Computed values

Compound  System  Method  Wiberg bond order from Y to the ligand's phosphoryl O  Wiberg index for the yttrium–hydroxide bond  Minimum yttrium–water Wiberg bond index  Largest Y–O(water) Wiberg bond index
aqueous [Y(C2H5O7P2)(OH)(H2O)6]⁻  dodecahedral, singlet, ligand bound by 1 phosphoryl O, protonated at alcohol O and phosphoryl O; ligand, in any protonation state: 1-hydroxyethane-1,1-diphosphonate  ωB97M-V/SMD//B3LYP-D4 with no outer waters  0.47  0.62  0.23  0.31